monoclinic ZrO2 (P21/c), Hf on Zr's site next to N on O's site, charge +2, spin 1/2, on the O site with 3 Zr at a mean 2.09 Å, about C1 symmetry, nucleus: O with 3 Zr at 2.07 to 2.17 Å, 2.63 Å from the atom with the most spin by DFT-HSE06 → PAW-sphere p spin population of the atom 0.023 electrons